| crystal | symmetry | system | functional | result |
|---|---|---|---|---|
| Ni2Ru2Ir5 | P-1 | 193Ir Mössbauer spectrum | r2SCAN | average isomer shift relative to Ir metal 0.61 mm/s |
| Ti3Mn3SiAs2 | P-62m | - | r2SCAN | number of electrons in occupied 3d states per Ti atom 3.0; occupied Ti 3d band center relative to the Fermi level -2.26 eV; number of electrons in occupied 3d states per Mn atom 5.8; occupied Mn 3d band center relative to the Fermi level -2.95 eV; number of electrons in occupied 3p states per Si atom 3.4; occupied Si 3p band center relative to the Fermi level -4.01 eV |